Computed values

PBEsol run on Ba2MgUO6 (Fm-3m) finished: lattice constant a = 8.344 Å; vs measured: a = 8.379 Å
SCAN+rVV10 run on tetragonal Hg₇STe₆ (I4̄m2), Sb(Hg) defect (site 4 of 4), 1 in 14 (remark: doubtful: it includes the strain energy of another functional's geometry) finished: substitution energy = 1.6 eV
SCAN+rVV10 run on tetragonal CsLiMgS₂ (100) surface (I4̄m2), 6.2 Å film finished: ionization energy = 4.6 eV
HSE06 run on monoclinic SrSn₅Te₆ (010) surface (C2/m), 6.7 Å film finished: work function = 4.7 eV
r2SCAN+rVV10 run on MnFe2Ge3 (Cmmm), In substituting for Ge (site 2 of 2), 1 in 18 (remark: doubtful: it includes the strain energy of another functional's geometry) finished: substitution energy = 0.4 eV
HSE06 run on rhombohedral ordered Ba₀.₅Ca₀.₅ (R3̄m), neutral Ba(Ca) defect, 32-atom cell finished: density of states within about 0.4 eV of the Fermi level = 1.161 states/eV per atom
LDA run on rhombohedral Zn₂HfSiO₆ (R3) finished: mean electron mass = 0.36 m_e
HSE06 run on Mn5Si3-type Y₅Si₃, Lu(Y) defect (15-fold site), 1 in 20 finished: substitution energy = 0.1 eV
PBEsol run on Ta4MoSi3C8 (P3m1), neutral Si vacancy (site 2 of 3), 48-atom cell, from the pure elements finished: defect formation energy = 3.7 eV
r2SCAN+D3(BJ)-ATM run on tetragonal MgCdZn₂S₄ (I4̄2m), Cu(Zn) defect, 1 in 8 finished: theoretical widest gap near the Fermi level = 2.241 eV, theoretical gap between filled and empty levels = 0.000 eV
HSE06 run on tetragonal MgHfNi₂Bi₂ (110) surface (I4̄2d), 4.4 Å film (remark: doubtful: it includes the strain energy of another functional's geometry) finished: surface energy = 1.1 J/m2
HSE12 run on orthorhombic BaZnCl₄ (Pbcn) finished: theoretical band gap = 6.6 eV
r2SCAN+rVV10 run on orthorhombic TaRh₃Co₃Al (Amm2) finished: density of states within about 0.4 eV of the Fermi level = 0.940 states/eV per atom
HSE06 run on monoclinic ThZrTiO₆ (Cm) finished: theoretical smallest direct gap = 5.123 eV
PBEsol+DMFT run on tetragonal FeRh₅Ga₄ (110) surface (P4/mmm), 4.2 Å film finished: largest lasting moment of a d shell in the paramagnet = 2.937 μB, largest instantaneous moment of a d shell = 3.070 μB
vdW-DF3-opt2 run on tetragonal Rh₂ZnIn₅ (001) surface (P4₂/m), 3.6 Å film finished: work function = 4.2 eV
PBEsol run on orthorhombic Ta₂W (110) surface (Cmcm), 9.4 Å film finished: theoretical band gap = 0.0 eV
SevenNet-l3i5+D3(BJ) (machine-learned potential) run on monoclinic SnGeSb₄Te₈ (Pm) finished: volume = 31 Å³/atom
PBEsol run on BaZnOS (Pca21), (100) surface, 9.4 Å film finished: surface energy = 0.4 J/m2
PBEsol run on YbBr2 (Pnnm), (110) surface, 9.3 Å film (remark: 4f levels left out) finished: electron affinity = 3.0 eV
r2SCAN run on tetragonal ScFeAl₂ (P4/mmm), neutral Va(Fe) defect, 32-atom cell, from the pure elements (remark: doubtful: it relaxed to a cell whose proportions differ from the given one's by over 8%) finished: defect formation energy = 0.5 eV
r2SCAN run on tetragonal Fr₂MoOCl₅ (I4mm) finished: largest spin moment on one atom = 0.480 μB
HSE06 run on hexagonal MnFe₂Co (112̄0) surface (P6̄m2), 4.9 Å film (remark: doubtful) finished: work function = 3.8 eV
HISS run on trigonal TlCrVI₆ (112̄0) surface (P312), 10.6 Å film finished: net moment = 0.7 μB/atom
HSE12 run on rhombohedral SrY₄Se₅ (R3̄m), Lu(Y) defect (site 2 of 2), 25% Lu finished: density of states within about 0.4 eV of the Fermi level = 0.321 states/eV per atom
HSE06+D3 run on triclinic Au₄As₄SeS₃ (P1) (remark: doubtful: the cell and its end members may not have kept one structure) finished: energy of mixing from AuAsS and AuAsSe in the Pca21 structure = 1.090 meV/atom
PBEsol run on cubic FeCo₂Si (Fm3̄m) finished: volume = 11 Å³/atom
PBEsol run on rhombohedral MnGa₄ (R3̄m), Cr(Mn) defect, 1 in 6 finished: lattice constant a = 7.814 Å, lattice constant c = 4.782 Å, mean distance from the doped site to its 8 nearest neighbours = 2.399 Å, change in volume per atom = 0.393 %
r2SCAN+SOC run on orthorhombic MgY₃Ir₃Zn₂ (010) surface (Amm2), 18.3 Å film finished: work function = 2.9 eV
r2SCAN run on monoclinic Sr₆SeTe₅ (C2/m), Bi(Te) defect (site 1 of 3), 1 in 15 finished: net spin moment of the cell = 1 μB, largest spin moment on one atom = 0.520 μB
r2SCAN+rVV10 run on monoclinic PbGe₂Br₆ (C2/m) finished: volume = 31 Å³/atom
r2SCAN run on rutile VO₂, Mo(V) defect, 1 in 8 finished: substitution energy = 1.4 eV